Relaxed structures from a DFT study of an ordered monolayer of the carboxylic acid C7HF5O2 (R-COOH → RCOO* + ½ H2, R = pentafluorophenyl) on bare Ni(111)

They can include metastable forms, forms that only their symmetry keeps from distorting, and reference structures, such as a clean host or a free molecule. Many lattices were held, and may come from another functional. Learned potentials proposed many of the starting structures, and made any amorphous part.

A slab (14 C, 10 F, 40 Ni and 4 O atoms, net moment 25.8 μB), relaxed in rev-vdW-DF2 with the first 20 atoms held:
68
Lattice="1.2251 10.61 0 -4.9006 0 0 0 0 30" pbc="T T F"
Ni -2.45 1.415 1
Ni 0 1.415 1
Ni -3.675 3.537 1
Ni -1.225 3.537 1
Ni -2.45 5.659 1
Ni 0 5.659 1
Ni -3.675 7.781 1
Ni -1.225 7.781 1
Ni -2.45 9.903 1
Ni 0 9.903 1
Ni -3.675 0.707 3.001
Ni -1.225 0.707 3.001
Ni -2.45 2.829 3.001
Ni 0 2.829 3.001
Ni -3.675 4.951 3.001
Ni -1.225 4.951 3.001
Ni -2.45 7.073 3.001
Ni 0 7.073 3.001
Ni -3.675 9.195 3.001
Ni -1.225 9.195 3.001
Ni -3.685 2.111 5.04
Ni -1.215 2.1 5.02
Ni -2.461 4.221 5.021
Ni 0.009 4.228 5.017
Ni -3.677 6.372 5.026
Ni -1.226 6.351 4.987
Ni -2.466 8.478 5.013
Ni 0.006 8.487 5.028
Ni -1.226 10.591 5.017
Ni -0.018 0.001 5.067
Ni -1.239 7.736 6.946
Ni -2.442 1.397 6.963
Ni -1.228 3.529 6.975
Ni -2.434 5.639 6.985
Ni -0.011 5.642 6.984
Ni -2.453 9.878 6.98
Ni -3.667 3.544 7.111
Ni -3.664 7.743 7.124
Ni -0.022 9.875 7.121
Ni 0.003 1.398 7.154
O -3.691 3.507 9.035
O -3.874 7.73 9.046
O -0.302 9.567 9.015
O -4.712 1.48 9.083
C -4.155 2.483 9.644
C 0.204 8.546 9.592
F -2.004 9.885 10.943
C -0.233 8.247 10.984
C -4.025 2.478 11.127
F -2.117 3.944 11.097
F -3.501 6.497 11.29
F -0.984 0.987 11.414
C -1.304 8.934 11.592
C -3.038 3.235 11.784
C 0.36 7.223 11.751
C 0.017 1.722 11.944
C -1.73 8.641 12.885
C -0.067 6.916 13.04
C -2.923 3.247 13.171
C 0.12 1.726 13.331
F -2.767 9.32 13.429
C -1.117 7.627 13.615
F 0.553 5.948 13.746
F -1.957 3.98 13.767
C -3.794 2.489 13.95
F -0.754 1.02 14.079
F -1.537 7.336 14.854
F -3.682 2.491 15.287

A slab (14 C, 10 F, 40 Ni and 4 O atoms, net moment 25.9 μB), relaxed in rev-vdW-DF2 with the first 20 atoms held:
68
Lattice="1.2251 10.61 0 -4.9006 0 0 0 0 30" pbc="T T F"
Ni -2.45 1.415 1
Ni 0 1.415 1
Ni -3.675 3.537 1
Ni -1.225 3.537 1
Ni -2.45 5.659 1
Ni 0 5.659 1
Ni -3.675 7.781 1
Ni -1.225 7.781 1
Ni -2.45 9.903 1
Ni 0 9.903 1
Ni -3.675 0.707 3.001
Ni -1.225 0.707 3.001
Ni -2.45 2.829 3.001
Ni 0 2.829 3.001
Ni -3.675 4.951 3.001
Ni -1.225 4.951 3.001
Ni -2.45 7.073 3.001
Ni 0 7.073 3.001
Ni -3.675 9.195 3.001
Ni -1.225 9.195 3.001
Ni -3.701 2.12 5.048
Ni -1.229 2.128 5.034
Ni -2.461 4.225 5.029
Ni -0.005 4.226 5.049
Ni -3.677 6.359 4.993
Ni -1.222 6.357 4.993
Ni -2.444 8.493 5.022
Ni 0.004 8.499 5.023
Ni -3.667 10.608 5.023
Ni -1.226 10.606 5.016
Ni -2.476 1.41 6.954
Ni -2.449 5.679 6.967
Ni 0.011 5.673 6.993
Ni -3.663 7.747 6.993
Ni -1.202 7.745 6.997
Ni 0.026 9.867 7.025
Ni -0.013 1.375 7.067
Ni -3.69 3.524 7.115
Ni -1.235 3.55 7.096
Ni -2.392 9.848 7.087
O -0.695 0.447 8.752
O -3.588 3.548 9.049
O -1.344 3.838 9
O -2.472 9.872 9.047
C -3.546 10.374 9.495
C -2.47 3.818 9.595
F -0.65 5.717 10.783
F -1.985 1.192 10.87
C 0.981 10.146 10.908
C -2.472 4.173 11.043
F -2.279 8.404 11.207
C -1.282 0.255 11.531
F -4.309 2.709 11.529
C -1.548 5.089 11.572
C -3.268 9.178 11.702
C -3.389 3.608 11.943
C -1.631 0.049 12.862
C -1.529 5.413 12.926
C -3.615 8.959 13.031
C -3.372 3.911 13.301
F -2.624 0.774 13.424
F -0.623 6.298 13.4
C 0.265 9.703 13.62
C -2.44 4.821 13.798
F -2.955 8.037 13.76
F -4.258 3.33 14.138
F -0.069 9.5 14.901
F -2.425 5.126 15.104

A slab (14 C, 10 F, 40 Ni and 4 O atoms, net moment 25.7 μB), relaxed in rev-vdW-DF2 with the first 20 atoms held:
68
Lattice="-7.3508 -4.244 0 1.2251 -6.366 0 0 0 30" pbc="T T F"
Ni -6.126 -9.195 1
Ni -4.901 -7.073 1
Ni -2.45 -7.073 1
Ni -6.126 -4.951 1
Ni -3.675 -4.951 1
Ni -1.225 -4.951 1
Ni -4.901 -2.829 1
Ni -2.45 -2.829 1
Ni 0 -2.829 1
Ni -1.225 -0.707 1
Ni -6.126 -7.781 3.001
Ni -3.675 -7.781 3.001
Ni -4.901 -5.659 3.001
Ni -2.45 -5.659 3.001
Ni 0 -5.659 3.001
Ni -6.126 -3.537 3.001
Ni -3.675 -3.537 3.001
Ni -1.225 -3.537 3.001
Ni -2.45 -1.415 3.001
Ni 0 -1.415 3.001
Ni -4.916 -8.501 5.015
Ni -2.455 -8.474 5.029
Ni -6.141 -6.373 5.011
Ni -3.674 -6.368 5.036
Ni -1.242 -6.379 5.018
Ni 1.22 -6.353 5.028
Ni -4.893 -4.253 5.018
Ni -2.467 -4.251 5.012
Ni 0 -4.246 5.037
Ni -1.217 -2.132 5.022
Ni -4.911 -7.082 6.949
Ni -3.685 -9.196 6.978
Ni -0.012 -7.075 6.98
Ni -6.134 -4.956 6.976
Ni -1.236 -4.959 6.952
Ni -2.458 -2.831 6.979
Ni -6.124 -9.215 7.147
Ni -3.693 -4.938 7.107
Ni -0.017 -2.819 7.114
Ni -2.452 -7.088 7.156
O -3.702 -5.01 9.026
O 0.002 -2.902 9.035
O -6.204 -9.112 9.086
O -2.556 -6.975 9.096
C -3.168 -5.996 9.639
C 0.543 -3.89 9.638
F -5.573 -5.26 10.993
F -1.844 -3.174 11.03
C -3.296 -5.981 11.123
C 0.438 -3.882 11.125
F -4.645 -8.825 11.41
F -1.044 -6.712 11.445
C -4.488 -5.563 11.733
C -0.748 -3.478 11.755
C -5.839 -8.493 11.946
C -2.24 -6.358 11.962
C -4.623 -5.521 13.118
C -0.865 -3.448 13.141
C -5.933 -8.446 13.335
C -2.354 -6.306 13.348
F -5.8 -5.169 13.678
F -2.035 -3.104 13.72
C -3.55 -5.887 13.93
C 0.224 -3.806 13.936
F -4.86 -8.728 14.102
F -1.3 -6.613 14.133
F -3.669 -5.839 15.265
F 0.124 -3.763 15.272

A slab (14 C, 10 F, 48 Ni and 4 O atoms, net moment 31.1 μB), relaxed in rev-vdW-DF2 with the first 24 atoms held:
76
Lattice="-12.2514 4.244 0 -2.4503 -4.244 0 0 0 30" pbc="T T F"
Ni -4.901 -2.829 1
Ni -2.45 -2.829 1
Ni -11.026 -0.707 1
Ni -8.576 -0.707 1
Ni -6.126 -0.707 1
Ni -3.675 -0.707 1
Ni -1.225 -0.707 1
Ni -12.251 1.415 1
Ni -9.801 1.415 1
Ni -7.351 1.415 1
Ni -4.901 1.415 1
Ni -11.026 3.537 1
Ni -3.675 -3.537 3.001
Ni -9.801 -1.415 3.001
Ni -7.351 -1.415 3.001
Ni -4.901 -1.415 3.001
Ni -2.45 -1.415 3.001
Ni -13.477 0.707 3.001
Ni -11.026 0.707 3.001
Ni -8.576 0.707 3.001
Ni -6.126 0.707 3.001
Ni -3.675 0.707 3.001
Ni -12.251 2.829 3.001
Ni -9.801 2.829 3.001
Ni -8.573 -2.112 5.044
Ni -6.138 -2.12 5.019
Ni -3.682 -2.115 5.006
Ni -1.229 -2.12 5
Ni -14.695 -0.002 5.03
Ni -12.251 -0.007 5.048
Ni -7.367 0.005 5.013
Ni -4.907 0.023 5.028
Ni -2.454 0.007 5.004
Ni -11.033 2.132 5.017
Ni -8.582 2.133 5.022
Ni -9.811 -0.014 5.069
Ni -4.889 -2.826 7
Ni -2.471 -2.808 7.003
Ni -6.1 -0.698 6.96
Ni -3.67 -0.713 7.006
Ni -1.256 -0.698 6.999
Ni -12.28 1.435 6.978
Ni -9.825 1.416 6.972
Ni -7.351 1.422 6.975
Ni -8.563 -0.682 7.121
Ni -4.881 1.404 7.133
Ni -11.074 3.55 7.112
Ni -11.044 -0.709 7.159
O -8.243 -0.619 9.022
O -11.046 3.545 9.033
O -11.232 -0.867 9.086
O -4.783 1.593 9.051
C -7.63 -1.572 9.612
C -9.928 3.439 9.645
F -7.649 0.981 11.004
C -7.342 -1.407 11.062
F -12.221 2.498 11.149
C -9.99 3.393 11.13
F -10.232 0.043 11.36
F -4.448 0.492 11.382
C -7.416 -0.153 11.696
C -11.139 2.957 11.812
C -6.997 -2.501 11.878
C -11.357 -0.443 11.923
C -7.216 -0.008 13.065
C -6.782 -2.365 13.247
C -11.203 2.933 13.203
C -11.405 -0.462 13.312
F -7.311 1.212 13.641
C -6.9 -1.114 13.849
F -12.314 2.488 13.826
F -10.345 -0.038 14.035
F -4.048 0.797 14
C -10.108 3.346 13.96
F -6.71 -0.976 15.169
F -10.165 3.324 15.299

A slab (14 C, 10 F, 48 Ni and 4 O atoms, net moment 31.1 μB), relaxed in rev-vdW-DF2 with the first 24 atoms held:
76
Lattice="-12.2514 4.244 0 -2.4503 -4.244 0 0 0 30" pbc="T T F"
Ni -4.901 -2.829 1
Ni -2.45 -2.829 1
Ni -11.026 -0.707 1
Ni -8.576 -0.707 1
Ni -6.126 -0.707 1
Ni -3.675 -0.707 1
Ni -1.225 -0.707 1
Ni -12.251 1.415 1
Ni -9.801 1.415 1
Ni -7.351 1.415 1
Ni -4.901 1.415 1
Ni -11.026 3.537 1
Ni -3.675 -3.537 3.001
Ni -9.801 -1.415 3.001
Ni -7.351 -1.415 3.001
Ni -4.901 -1.415 3.001
Ni -2.45 -1.415 3.001
Ni -13.477 0.707 3.001
Ni -11.026 0.707 3.001
Ni -8.576 0.707 3.001
Ni -6.126 0.707 3.001
Ni -3.675 0.707 3.001
Ni -12.251 2.829 3.001
Ni -9.801 2.829 3.001
Ni -6.131 -2.124 5.001
Ni -3.68 -2.12 5
Ni -1.232 -2.107 5.016
Ni -9.805 0.009 4.996
Ni -7.366 0.003 5.044
Ni -4.906 0 5.001
Ni -2.44 -0.004 5.037
Ni -11.03 2.139 5.011
Ni -8.564 2.13 5.021
Ni -6.137 2.121 5.027
Ni -12.25 4.241 5.047
Ni -12.254 -0.01 5.063
Ni -9.803 1.467 6.946
Ni -4.917 -2.812 7.004
Ni -2.475 -2.8 6.976
Ni -8.576 -0.7 7.028
Ni -6.117 -0.728 6.998
Ni -3.701 -0.701 7.004
Ni -12.267 1.435 6.967
Ni -4.885 1.407 6.99
Ni -11.006 -0.659 7.057
Ni -1.257 -0.689 7.135
Ni -7.34 1.37 7.098
Ni -11.02 3.558 7.142
O -9.863 -0.532 8.74
O -7.343 1.479 9.045
O -1.147 -0.7 9.063
O -11.129 3.435 9.069
C -9.736 -1.583 9.498
C -12.266 3.473 9.649
F -9.923 1.006 10.837
C -9.49 -1.365 10.938
C -12.279 3.435 11.137
F -2.258 -1.699 11.233
F -12.5 0.066 11.299
F -6.506 0.562 11.316
C -9.61 -0.097 11.543
C -6.675 1.813 11.787
C -1.154 -1.241 11.858
C -11.168 3.839 11.893
C -9.422 0.082 12.909
C -6.468 1.988 13.151
C -1.17 -1.268 13.25
C -11.171 3.821 13.283
F -9.571 1.307 13.461
C -9.079 -0.996 13.721
F -2.262 -1.712 13.909
F -6.135 0.936 13.925
F -12.533 -0.009 13.969
C -12.3 3.384 13.97
F -8.902 -0.821 15.037
F -12.309 3.353 15.31

A slab (14 C, 10 F, 48 Ni and 4 O atoms, net moment 29.7 μB), relaxed in rev-vdW-DF2 with the first 24 atoms held:
76
Lattice="-2.4503 8.488 0 -7.3508 0 0 0 0 30" pbc="T T F"
Ni -7.351 1.415 1
Ni -4.901 1.415 1
Ni -2.45 1.415 1
Ni -6.126 3.537 1
Ni -3.675 3.537 1
Ni -1.225 3.537 1
Ni -7.351 5.659 1
Ni -4.901 5.659 1
Ni -2.45 5.659 1
Ni -8.576 7.781 1
Ni -6.126 7.781 1
Ni -3.675 7.781 1
Ni -6.126 0.707 3.001
Ni -3.675 0.707 3.001
Ni -1.225 0.707 3.001
Ni -7.351 2.829 3.001
Ni -4.901 2.829 3.001
Ni -2.45 2.829 3.001
Ni -8.576 4.951 3.001
Ni -6.126 4.951 3.001
Ni -3.675 4.951 3.001
Ni -7.351 7.073 3.001
Ni -4.901 7.073 3.001
Ni -2.45 7.073 3.001
Ni -4.909 0.007 5.033
Ni -2.441 0 5.013
Ni -6.117 2.118 5.018
Ni -3.693 2.117 5.029
Ni -1.225 2.121 4.999
Ni -7.353 4.247 5.002
Ni -2.453 4.248 4.998
Ni -4.901 4.261 5.029
Ni -8.575 6.385 5.022
Ni -6.117 6.363 5.019
Ni -3.685 6.375 5.042
Ni -2.452 8.472 5.061
Ni -2.445 1.446 6.989
Ni -7.369 1.451 6.978
Ni -6.146 3.545 6.99
Ni -3.66 3.549 6.991
Ni -1.228 3.545 7.009
Ni -7.359 5.643 6.99
Ni -2.437 5.642 6.974
Ni -6.126 7.791 6.951
Ni -4.896 1.45 7.117
Ni -4.913 5.642 7.125
Ni -8.562 7.768 7.117
Ni -3.693 7.809 7.114
O -5.015 1.407 9.038
O -4.82 5.702 9.047
O -8.366 7.808 9.043
O -3.88 7.771 9.036
C -5.498 0.379 9.619
C -4.302 6.718 9.621
C -5.582 0.426 11.104
F -6.226 2.73 11.095
F -3.655 4.323 11.066
C -4.161 6.663 11.1
F -2.184 0.512 11.336
F -7.424 6.607 11.31
C -5.912 1.613 11.777
C -3.861 5.46 11.758
C -7.774 7.779 11.885
C -4.311 7.811 11.892
C -3.723 5.399 13.143
C -5.969 1.672 13.167
C -7.811 7.825 13.276
C -4.184 7.765 13.277
F -3.421 4.233 13.745
F -6.303 2.82 13.786
C -5.684 0.532 13.92
C -3.889 6.555 13.906
F -1.909 0.394 14.015
F -7.523 6.724 14.002
F -3.762 6.506 15.241
F -5.727 0.581 15.26

A slab (48 Ni atoms, net moment 29.3 μB), relaxed in rev-vdW-DF2 with the first 24 atoms held:
48
Lattice="-2.4503 8.488 0 -7.3508 0 0 0 0 30" pbc="T T F"
Ni -7.351 1.415 1
Ni -4.901 1.415 1
Ni -2.45 1.415 1
Ni -6.126 3.537 1
Ni -3.675 3.537 1
Ni -1.225 3.537 1
Ni -7.351 5.659 1
Ni -4.901 5.659 1
Ni -2.45 5.659 1
Ni -8.576 7.781 1
Ni -6.126 7.781 1
Ni -3.675 7.781 1
Ni -6.126 0.707 3.001
Ni -3.675 0.707 3.001
Ni -1.225 0.707 3.001
Ni -7.351 2.829 3.001
Ni -4.901 2.829 3.001
Ni -2.45 2.829 3.001
Ni -8.576 4.951 3.001
Ni -6.126 4.951 3.001
Ni -3.675 4.951 3.001
Ni -7.351 7.073 3.001
Ni -4.901 7.073 3.001
Ni -2.45 7.073 3.001
Ni -4.904 0.003 5.023
Ni -2.454 0.004 5.024
Ni -0.003 0.004 5.025
Ni -6.129 2.125 5.023
Ni -3.679 2.125 5.024
Ni -1.229 2.127 5.023
Ni -7.354 4.247 5.024
Ni -4.903 4.247 5.023
Ni -2.453 4.248 5.024
Ni -8.579 6.37 5.024
Ni -6.129 6.37 5.022
Ni -3.678 6.37 5.024
Ni -7.357 1.423 7.031
Ni -4.907 1.422 7.03
Ni -2.456 1.422 7.03
Ni -6.131 3.544 7.029
Ni -3.681 3.544 7.03
Ni -1.23 3.545 7.031
Ni -7.357 5.666 7.03
Ni -4.906 5.666 7.03
Ni -2.455 5.668 7.031
Ni -8.582 7.789 7.031
Ni -6.132 7.788 7.031
Ni -3.682 7.79 7.031

A slab (48 Ni atoms, net moment 30.6 μB), relaxed in rev-vdW-DF2 with the first 24 atoms held:
48
Lattice="-12.2514 4.244 0 -2.4503 -4.244 0 0 0 30" pbc="T T F"
Ni -4.901 -2.829 1
Ni -2.45 -2.829 1
Ni -11.026 -0.707 1
Ni -8.576 -0.707 1
Ni -6.126 -0.707 1
Ni -3.675 -0.707 1
Ni -1.225 -0.707 1
Ni -12.251 1.415 1
Ni -9.801 1.415 1
Ni -7.351 1.415 1
Ni -4.901 1.415 1
Ni -11.026 3.537 1
Ni -3.675 -3.537 3.001
Ni -9.801 -1.415 3.001
Ni -7.351 -1.415 3.001
Ni -4.901 -1.415 3.001
Ni -2.45 -1.415 3.001
Ni -13.477 0.707 3.001
Ni -11.026 0.707 3.001
Ni -8.576 0.707 3.001
Ni -6.126 0.707 3.001
Ni -3.675 0.707 3.001
Ni -12.251 2.829 3.001
Ni -9.801 2.829 3.001
Ni -2.452 -4.243 5.021
Ni -8.578 -2.121 5.019
Ni -6.128 -2.12 5.02
Ni -3.677 -2.12 5.021
Ni -1.226 -2.121 5.022
Ni -12.252 0.001 5.02
Ni -9.801 0.002 5.02
Ni -7.352 0.001 5.02
Ni -4.904 0.002 5.02
Ni -2.452 0.002 5.021
Ni -11.026 2.122 5.021
Ni -8.576 2.123 5.02
Ni -4.907 -2.826 7.025
Ni -2.454 -2.826 7.026
Ni -11.029 -0.705 7.023
Ni -8.58 -0.704 7.023
Ni -6.131 -0.703 7.025
Ni -3.681 -0.705 7.025
Ni -1.228 -0.704 7.026
Ni -12.253 1.418 7.025
Ni -9.803 1.417 7.025
Ni -7.355 1.417 7.024
Ni -4.906 1.419 7.023
Ni -11.028 3.539 7.024

A slab (7 C, 5 F, 28 Ni and 2 O atoms, net moment 17.9 μB), relaxed in rev-vdW-DF2 with the first 14 atoms held:
42
Lattice="4.9006 4.244 0 -6.1257 2.122 0 0 0 30" pbc="T T F"
Ni -2.45 1.415 1
Ni 0 1.415 1
Ni -3.675 3.537 1
Ni -1.225 3.537 1
Ni 1.225 3.537 1
Ni 3.675 3.537 1
Ni 0 5.659 1
Ni -1.225 0.707 3.001
Ni -4.901 2.829 3.001
Ni -2.45 2.829 3.001
Ni 0 2.829 3.001
Ni 2.45 2.829 3.001
Ni -1.225 4.951 3.001
Ni 1.225 4.951 3.001
Ni 0.003 0.005 4.998
Ni -3.664 2.125 5.024
Ni -1.238 2.117 5.032
Ni 1.223 2.141 5.035
Ni -2.45 4.25 5.002
Ni 0.01 4.24 5.024
Ni 2.441 4.253 5.047
Ni 0.005 1.406 6.994
Ni -3.673 3.546 6.996
Ni 3.694 3.533 6.989
Ni -1.232 3.554 6.992
Ni -0.017 5.676 6.979
Ni -2.44 1.435 7.127
Ni 1.213 3.527 7.132
O -2.516 1.371 9.054
O 1.219 3.66 9.06
C 1.77 4.657 9.631
F -0.675 4.274 11.048
C 1.67 4.727 11.115
F -0.902 0.959 11.343
C 0.444 4.523 11.761
C -2.116 0.779 11.907
C 0.328 4.62 13.144
C -2.208 0.859 13.293
F -0.87 4.451 13.741
C 1.457 4.907 13.913
F -1.114 1.12 14.036
F 1.356 4.994 15.249

A slab (7 C, 5 F, 28 Ni and 2 O atoms, net moment 18 μB), relaxed in rev-vdW-DF2 with the first 14 atoms held:
42
Lattice="4.9006 4.244 0 -6.1257 2.122 0 0 0 30" pbc="T T F"
Ni -2.45 1.415 1
Ni 0 1.415 1
Ni -3.675 3.537 1
Ni -1.225 3.537 1
Ni 1.225 3.537 1
Ni 3.675 3.537 1
Ni 0 5.659 1
Ni -1.225 0.707 3.001
Ni -4.901 2.829 3.001
Ni -2.45 2.829 3.001
Ni 0 2.829 3.001
Ni 2.45 2.829 3.001
Ni -1.225 4.951 3.001
Ni 1.225 4.951 3.001
Ni -3.68 2.123 5.033
Ni -1.228 2.119 5.01
Ni 1.239 2.125 5.028
Ni -2.452 4.251 5.003
Ni -0.001 4.253 5.025
Ni 2.451 4.271 5.038
Ni -1.214 6.361 5.029
Ni -0.007 1.42 6.991
Ni -1.207 3.539 6.974
Ni 1.224 3.519 7.011
Ni 3.654 3.548 6.994
Ni -3.678 3.558 7.033
Ni -2.46 1.407 7.088
Ni -0.048 5.625 7.114
O -2.859 2.497 8.726
O 0.032 5.768 9.081
C -3.912 2.262 9.462
C -3.989 2.974 10.754
F -1.626 3.424 10.823
F -0.248 0.561 10.891
C -2.856 3.57 11.347
C 0.898 1.053 11.399
C -2.953 4.326 12.511
C 0.793 1.804 12.565
C 1.932 2.386 13.121
F -1.851 4.875 13.061
F -0.405 1.978 13.159
F 1.835 3.117 14.242

A slab (7 C, 5 F, 28 Ni and 2 O atoms, net moment 17.9 μB), relaxed in rev-vdW-DF2 with the first 14 atoms held:
42
Lattice="4.9006 4.244 0 -6.1257 2.122 0 0 0 30" pbc="T T F"
Ni -2.45 1.415 1
Ni 0 1.415 1
Ni -3.675 3.537 1
Ni -1.225 3.537 1
Ni 1.225 3.537 1
Ni 3.675 3.537 1
Ni 0 5.659 1
Ni -1.225 0.707 3.001
Ni -4.901 2.829 3.001
Ni -2.45 2.829 3.001
Ni 0 2.829 3.001
Ni 2.45 2.829 3.001
Ni -1.225 4.951 3.001
Ni 1.225 4.951 3.001
Ni -3.662 2.12 5.033
Ni -1.239 2.12 5.03
Ni 1.223 2.122 4.999
Ni 0 4.246 5
Ni 4.894 4.239 5.027
Ni -2.452 4.264 5.034
Ni 2.459 4.253 5.048
Ni 0.018 1.426 6.989
Ni -3.687 3.545 6.995
Ni -1.212 3.538 6.995
Ni 1.208 3.527 6.983
Ni 0.004 5.658 6.994
Ni -2.459 1.433 7.144
Ni 3.694 3.529 7.136
O -2.489 1.282 9.08
O 3.655 3.619 9.072
C 2.989 4.542 9.644
F 0.507 4.019 10.882
C 2.839 4.425 11.129
F 0.26 0.561 11.491
C 1.587 4.154 11.685
C 3.933 4.527 11.988
C 1.425 3.977 13.056
C 3.792 4.372 13.364
F 0.212 3.685 13.569
C 2.533 4.09 13.898
F -0.042 0.25 14.179
F 2.387 3.929 15.224
